DFT-r2SCAN run on HZO (space group No. 7), C–Ga complex (C_O–Ga_Hf), polar orthorhombic phase, Hf and Zr in alternate (001) planes, charge -3, on the O site with 2 Hf at 2.12 to 2.24 Å and 2 Zr at 2.15 to 2.26 Å (remark: such values missed their lab check) finished: initial-state O 1s core-level binding energy shift relative to the pristine crystal for an atom 2.3 Å from the defect center = -0.43 eV, initial-state O 1s core-level binding energy shift relative to the pristine crystal for an atom 2.4 Å from the defect center = -0.86 eV, initial-state O 1s core-level binding energy shift relative to the pristine crystal for an atom 2.5 Å from the defect center = -0.40 eV, initial-state O 1s core-level binding energy shift relative to the pristine crystal for an atom 2.6 Å from the defect center = -0.94 eV, initial-state O 1s core-level binding energy shift relative to the pristine crystal for an atom 2.8 Å from the defect center = -0.45 eV, initial-state O 1s ΔBE referenced to the defect-free host (1 atom, distance to defect center 3.0 Å, algebraic minimum over 2 nonequivalent sites at that distance) = -0.90 eV
DFT-r2SCAN run on α-Al2O3 (space group R-3c), Y on Al's site next to interstitial H, charge +1 (remark: such values missed their lab check) finished: initial-state O 1s core-level binding energy shift relative to the pristine crystal for an atom 4.3 Å from the defect center = 0.48 eV
DFT-r2SCAN run on m-zirconia, Cl–Ta complex (Cl_O–Ta_Zr), charge -2, on the O site with 3 Zr at 2.05 to 2.16 Å (remark: such values missed their lab check) finished: initial-state O 1s core-level binding energy shift relative to the pristine crystal for an atom 3.4 Å from the defect center = -0.46 eV, initial-state O 1s ΔBE referenced to the defect-free host (1 atom, distance to defect center 3.7 Å, algebraic minimum over 2 nonequivalent sites at that distance) = -0.38 eV, initial-state ΔE_B(O 1s) w.r.t. perfect crystal (one atom at r = 3.7 Å from defect center, higher-valued of 2 site types at this r) = -0.12 eV, initial-state O 1s core-level binding energy shift relative to the pristine crystal for an atom 3.8 Å from the defect center = -0.10 eV, initial-state O 1s ΔBE referenced to the defect-free host (1 atom, distance to defect center 4.5 Å, algebraic minimum over 2 nonequivalent sites at that distance) = -0.55 eV, initial-state ΔE_B(O 1s) w.r.t. perfect crystal (one atom at r = 4.5 Å from defect center, higher-valued of 2 site types at this r) = -0.43 eV
DFT-r2SCAN run on hexagonal La2O3 (space group P-3m1), Si on La's site next to Sr on La's site, charge 0 (remark: such values missed their lab check) finished: initial-state O 1s core-level binding energy shift relative to the pristine crystal for an atom 4.3 Å from the defect center = -0.12 eV, initial-state O 1s core-level binding-energy shift relative to the perfect crystal, averaged over 2 atoms 4.4 Å from the defect center = -0.35 eV, initial-state O 1s core-level binding energy shift relative to the pristine crystal for an atom 4.8 Å from the defect center = 0.04 eV, initial-state O 1s core-level binding energy shift relative to the pristine crystal for an atom 5.3 Å from the defect center = -0.33 eV
DFT-r2SCAN run on zircon-type ZrSiO4, vacancy–H complex (Vac_O–H_i), charge +1 (remark: such values missed their lab check; the H fills the vacancy) finished: initial-state O 1s core-level binding energy shift relative to the pristine crystal for an atom 4.2 Å from the defect center = 0.61 eV
DFT-r2SCAN run on monoclinic hafnium oxide, Ba–Zr complex (Ba_Hf–Zr_Hf), charge -2 (remark: such values missed their lab check) finished: initial-state O 1s core-level binding energy shift relative to the pristine crystal for an atom 0.9 Å from the defect center = -0.94 eV, initial-state O 1s core-level binding energy shift relative to the pristine crystal for an atom 2.4 Å from the defect center = -0.90 eV, initial-state O 1s core-level binding energy shift relative to the pristine crystal for an atom 2.5 Å from the defect center = -0.40 eV, initial-state O 1s core-level binding energy shift relative to the pristine crystal for an atom 2.6 Å from the defect center = -0.85 eV, initial-state O 1s core-level binding energy shift relative to the pristine crystal for an atom 2.8 Å from the defect center = -0.29 eV, initial-state O 1s ΔBE referenced to the defect-free host (1 atom, distance to defect center 3.1 Å, algebraic minimum over 2 nonequivalent sites at that distance) = -0.47 eV
DFT-r2SCAN run on alpha-quartz SiO2 (space group P3221), Hf on Si's site next to interstitial K, charge +1 (remark: such values missed their lab check) finished: initial-state O 1s core-level binding energy shift relative to the pristine crystal for an atom 3.2 Å from the defect center = 0.31 eV, initial-state Si 2p ΔBE referenced to the defect-free host (1 atom, distance to defect center 3.7 Å, algebraic minimum over 2 nonequivalent sites at that distance) = 0.97 eV, initial-state ΔE_B(Si 2p) w.r.t. perfect crystal (one atom at r = 3.7 Å from defect center, higher-valued of 2 site types at this r) = 1.07 eV, initial-state O 1s core-level binding energy shift relative to the pristine crystal for an atom 3.7 Å from the defect center = 0.29 eV, initial-state O 1s core-level binding energy shift relative to the pristine crystal for an atom 4.2 Å from the defect center = 0.93 eV, initial-state Si 2p core-level binding energy shift relative to the pristine crystal for an atom 4.3 Å from the defect center = 1.01 eV
DFT-r2SCAN run on beta-Ga2O3 (space group C2/m), Be on Ga's site next to Cl on O's site, charge +2, on the O site with 3 Ga at 1.84 to 1.94 Å and the Ga site with 4 O at 1.84 to 1.87 Å (remark: such values missed their lab check; the ground state's spin is unsure) finished: initial-state O 1s core-level binding energy shift relative to the pristine crystal for an atom 1.9 Å from the defect center = 0.25 eV, initial-state O 1s core-level binding energy shift relative to the pristine crystal for an atom 2.0 Å from the defect center = 0.12 eV, initial-state O 1s core-level binding energy shift relative to the pristine crystal for an atom 2.1 Å from the defect center = 0.24 eV, initial-state O 1s core-level binding energy shift relative to the pristine crystal for an atom 2.3 Å from the defect center = 3.62 eV, initial-state O 1s core-level binding energy shift relative to the pristine crystal for an atom 3.0 Å from the defect center = 0.58 eV, initial-state O 1s core-level binding energy shift relative to the pristine crystal for an atom 3.3 Å from the defect center = 0.61 eV
DFT-r2SCAN run on rutile germanium dioxide, As–vacancy complex (As_Ge–Vac_O), charge -1 (remark: such values missed their lab check) finished: initial-state O 1s core-level binding-energy shift relative to the perfect crystal, averaged over 4 atoms 2.3 Å from the defect center = -0.69 eV, initial-state Ge 2p core-level binding-energy shift relative to the perfect crystal, averaged over 2 atoms 2.5 Å from the defect center = -0.59 eV, initial-state O 1s core-level binding energy shift relative to the pristine crystal for an atom 2.9 Å from the defect center = -0.06 eV, initial-state O 1s core-level binding-energy shift relative to the perfect crystal, averaged over 2 atoms 3.0 Å from the defect center = -0.42 eV, initial-state Ge 2p core-level binding-energy shift relative to the perfect crystal, averaged over 2 atoms 3.1 Å from the defect center = -0.47 eV, initial-state O 1s core-level binding-energy shift relative to the perfect crystal, averaged over 4 atoms 3.2 Å from the defect center = -0.27 eV
DFT-r2SCAN run on α-beryllium oxide, B on the Be site (B_Be), charge -3 (remark: such values missed their lab check) finished: initial-state O 1s core-level binding energy shift relative to the pristine crystal for an atom 1.4 Å from the defect center = -2.54 eV, initial-state O 1s core-level binding energy shift relative to the pristine crystal for an atom 1.8 Å from the defect center = -2.23 eV, initial-state O 1s core-level binding energy shift relative to the pristine crystal for an atom 2.2 Å from the defect center = -3.11 eV, initial-state O 1s core-level binding energy shift relative to the pristine crystal for an atom 2.4 Å from the defect center = -3.37 eV, initial-state O 1s core-level binding energy shift relative to the pristine crystal for an atom 2.7 Å from the defect center = -1.94 eV, initial-state O 1s core-level binding energy shift relative to the pristine crystal for an atom 2.8 Å from the defect center = -2.02 eV